DFT results

| Crystal | Symmetry | Method | Alloy formation enthalpy from the P21/m parent compounds Pb$_{2}$SnS$_{3}$ and Cd$_{2}$SnS$_{3}$ [meV/atom] |
|---|---|---|---|
| CdPb$_{3}$Sn$_{2}$S$_{6}$ | Pm | DFT-PBE | 12.83 |